{"formula": "NaCa3AlAs2Se2", "sg": "P2/m", "case": "(001) surface", "xc": "r²SCAN+rVV10", "surface energy per unit area [J/m2]": 0.56}
{"formula": "RhCdSn", "sg": "Fddd", "case": "(011) slab", "xc": "r2SCAN", "adsorption energy of the undissociated H2 molecule with the r²SCAN meta-GGA [eV]": -0.40}
{"formula": "CeIn7(BO3)8", "sg": "R-3", "xc": "r2SCAN", "rigidity modulus [GPa]": 68, "Young's modulus [GPa]": 179}
{"formula": "GaClF2", "sg": "P42_12", "xc": "HSE06+D3", "formation energy [eV atom⁻¹]": -2.20}
{"formula": "chalcopyrite-type CuPN2", "xc": "r²SCAN+rVV10", "incompressibility [GPa]": 228}
{"formula": "Zr3Al4C6", "sg": "R-3m", "xc": "r2SCAN", "E_form of the lowest-energy stoichiometric antisite pair [eV]": 3.11}
{"formula": "FeNiAl2", "sg": "Fm-3m", "case": "(210) slab", "xc": "r2SCAN", "work function [eV]": 4.33}
{"formula": "bixbyite titanium(III) oxide", "sg": "Ia-3", "xc": "r²SCAN+U", "magnetic moment [μB/atom]": 0.40}
{"formula": "BeSc2SiO6", "sg": "P2_1/c", "xc": "r2SCAN", "incompressibility [GPa]": 232}
{"formula": "CaCu5V2O12", "sg": "P2", "case": "(10-1) slab", "xc": "r2SCAN", "surface energy per unit area [J/m2]": 0.73}
{"formula": "ScHf9N12", "sg": "P2/m", "case": "(310) surface", "xc": "r2SCAN", "work function [eV]": 2.40}
{"formula": "lambda-Ta2O5", "sg": "Pbam", "case": "(110) surface", "xc": "r2SCAN", "adsorption energy of the undissociated H2 molecule with the r²SCAN meta-GGA [eV]": -0.16}
{"formula": "delafossite AgInO2", "sg": "R-3m", "xc": "HSE06", "magnetic moment [μB/atom]": 0.00}
{"formula": "defect stannite zinc thiogallate", "xc": "r²SCAN+U, scaled to measurement", "photoluminescence (PL) emission energy of divalent manganese from r2SCAN with a Hubbard U correction [eV]": 2.00}
{"formula": "CsMgBi", "sg": "Pnma", "xc": "r²SCAN+rVV10", "incompressibility [GPa]": 26}
{"formula": "Zr3Ga2N2", "sg": "R-3m", "case": "(10-17) slab", "xc": "r2SCAN", "surface energy per unit area [J/m2]": 1.02}
{"formula": "SrYRh2", "sg": "Pmmn", "case": "(001) surface, slab: large", "xc": "the study of adsorption in BEEF-vdW (on RPBE's structures)", "BEEF-vdW error estimate for E_ads(H) [eV]": 0.10, "BEEF-vdW ensemble spread in ΔE_ads(CH3) [eV]": 0.18, "BEEF-vdW error estimate for the adsorption energy of H relative to that of CH3 [eV]": 0.09}
{"formula": "HgZnGa3As3Se2", "sg": "Cm", "xc": "r2SCAN", "magnetic moment [μB/atom]": 0.00}
{"formula": "tungsten ditelluride (WTe2)", "sg": "Pmn2_1", "case": "(001) slab", "xc": "RPBE", "E_ads(H) from RPBE [eV]": 0.89}
{"formula": "AcCuAs2", "sg": "P2_1/m", "xc": "r²SCAN+rVV10", "magnetic moment [μB/atom]": 0.00}
{"formula": "Cs2Rb2BaSrTh2O8", "sg": "C2/m", "xc": "r2SCAN", "rigidity modulus [GPa]": 34, "Young's modulus [GPa]": 86}
{"formula": "KCuTe", "sg": "P213", "xc": "a learned potential, on slabs that it relaxed and DFT didn't", "average surface energy of the equilibrium crystal shape from slabs relaxed with a machine-learned potential rather than DFT [J/m2]": 0.31, "area fraction of the dominant facet family in the Wulff shape (MLIP-relaxed slabs, no DFT relaxation) [%]": 31, "flatness of the Wulff polyhedron based on surface slabs relaxed only with a machine-learned force field": 1, "elongation of the equilibrium crystal shape from slabs relaxed with a machine-learned potential rather than DFT": 1, "Wulff particle sphericity Ψ (surface slabs relaxed by a machine-learning force field, not DFT)": 0.96}
{"formula": "LiSr2Mg2AlN4", "sg": "P1", "xc": "r2SCAN", "rigidity modulus [GPa]": 67, "Young's modulus [GPa]": 164}
{"formula": "Th6Pd16Al7", "sg": "Fm-3m", "xc": "r2SCAN", "density [g cm⁻³]": 10.26, "energy relative to competing phases [meV/atom]": 39, "E_coh [eV atom⁻¹]": 5.24, "DOS(EF) [per eV per atom]": 0.47}